Computed values

## La2Pt4Ge3Si [P-4m2]
r²SCAN results
ε2 at 3 eV excluding the intraband (Drude) term: 8.8
ε2 at 5 eV excluding the intraband (Drude) term: 8.7

## K2RuBr2F4 [C2/m, #12]
r²SCAN results
shortest Ru–F bond length: 1.93 Å
shortest Ru–Br bond length: 2.49 Å
shortest K–F bond length: 2.70 Å

## Ag2MnSiS4 [I-42m, #121]
r²SCAN results
E above hull: 10 meV atom⁻¹
atomization energy per atom: 3.81 eV/atom
calculated density: 4.14 g/cc

## MgCu4Sn [F-43m]
r²SCAN results
ε2 at 0.5 eV excluding the intraband (Drude) term: 0.03
ε2 at 0.75 eV excluding the intraband (Drude) term: 12
ε2 at 1 eV excluding the intraband (Drude) term: 37
ε2 at 1.25 eV excluding the intraband (Drude) term: 40
ε2 at 1.5 eV excluding the intraband (Drude) term: 78
ε2 at 2 eV excluding the intraband (Drude) term: 33

## ScZr2Ti2 [P4/mbm, #127]
r²SCAN results
ε2 at 3 eV excluding the intraband (Drude) term: 15
ε2 at 5 eV excluding the intraband (Drude) term: 7.5

## Cs4TlPu3O12 [I4/mmm, #139]
r2SCAN+U results
volume per atom: 18.2 Å³ per atom

## BaIrSi2 [R-3m, #166]
r²SCAN results
free-carrier plasma frequency: 4.39 eV
r.m.s. Fermi speed: 4.99 ×10⁵ m/s
product of resistivity and mean free path: 13.9 ×10⁻¹⁶ Ω m²
minimum plasma frequency: 3.12 eV
maximum Drude plasma frequency: 4.90 eV
ρ0λ along the best axis: 11.6 ×10⁻¹⁶ Ω m²

## Ca3Ni2Ge8 [Cmmm, #65]
r²SCAN results
resistivity–mean free path product along the worst axis: 62.8 ×10⁻¹⁶ Ω m²

## Na2RuH2F8 [C2/m]
r²SCAN results
enthalpy of formation: -2.27 eV/atom

## ordered Sc3Ga0.25Al0.75 [P4/mmm, #123]
r²SCAN results
magnetization M: 0.44 μB/atom

## SrCaGaSi [Amm2, #38]
r²SCAN results
resistivity–mean free path product along the worst axis: 156 ×10⁻¹⁶ Ω m²

## LaZnGa4 [P6/mmm, #191]
r²SCAN results
Zn quadrupolar coupling constant CQ (absolute value): 4.03 MHz
Zn NQR frequency ν_NQR (highest line): 1.21 MHz
electric field gradient Vzz at Ga: 1.53 ×10²¹ V/m²
gallium electric field gradient (EFG) asymmetry parameter: 0.00
Ga quadrupolar coupling constant CQ (absolute value): 6.31 MHz
Ga NQR frequency ν_NQR (highest line): 3.16 MHz